First-principles data

At the rev-vdW-DF2 level, WSeTe in P-6m2 (P-6m2 order with 7% unlike pairs) shows a V/N of 22.9 Å^3/atom. According to PET-OMat-S (machine-learned potential), C1 Co1 Si1 in F-43m, No. 216 has a V/N of 10.5 Å^3/atom. According to revPBE, a sheet of ZrPtS4 (-0.8% uniaxial strain along a shortest lattice vector) has an electron affinity (EA) of 5.14 eV. At the GGA-PBE level, the aluminum tantalum oxide AlTaO4 in Cmmm, No. 65 shows a theoretical band gap of 1.95 eV. At the GGA-PBEsol level, Cr1 Ge1 Mn1 P1 in Cm, No. 8 (-2% uniaxial strain along [100]) (remark: doubtful) shows a V/N of 12.3 Å^3/atom. According to HSE06 hybrid DFT, a sheet of SnGeSe2 (+2.4% biaxial strain in its plane) has a theoretical band gap of 1.79 eV. At the PET-OMat-S (machine-learned potential) level, ScMg2Se3F in P-6m2 shows a bulk modulus K of 73 GPa. According to GGA-PBE, the ruthenium boride RuB4 in Pnnm, No. 58 (+2.4% uniaxial strain along [100], other dimensions held) has a N(E) within ~0.2 eV of E_F of 0.268 states/eV per atom, a ΔE vs. the undeformed cell of 5.413 meV/atom and a longitudinal stress in uniaxial tension (+) or compression (−) of 8.562 GPa.